Computed values

PdSe2, (11-20) film, about 8 Å thick, with Mo for the outermost Pd by GGA-PBEsol → density of states within about 0.2 eV of the Fermi energy 0.699 states/eV per atom
AlAu2Hf (10-10) surface (No. 194), 11.4 Å thick layer by r2SCAN+SOC → work function φ 4.24 eV
CsPbCl2Br (P4/mbm) by HSE → a 7.872 Å, lattice constant c 6.050 Å, density 4.348 g/cm³, nearest-neighbor distance averaged over all atoms 3.063 Å, minimum nearest-neighbour distance 2.876 Å
TiNb3Hf3C7 (No. 8), neutral vacant C site (site 2 of 7), 42-atom supercell by HSE → density of states within about 0.4 eV of the Fermi energy 0.194 states/eV per atom
Ga2Pt2SrBa (No. 164) by SOGGA → density of states within about 0.4 eV of the Fermi energy 0.632 states/eV per atom
Al2RhRu (No. 225) by HSE (remark: doubtful) → density of states within about 0.4 eV of the Fermi energy 0.244 states/eV per atom
Au5Sr4Ge3 (No. 8) by r²SCAN → density of states within about 0.4 eV of the Fermi energy 0.295 states/eV per atom
Ir3MoO8 (No. 148), neutral vacant O site (next to 2 Ir and 1 Mo), 24-atom supercell by TM → density of states within about 0.4 eV of the Fermi energy 0.398 states/eV per atom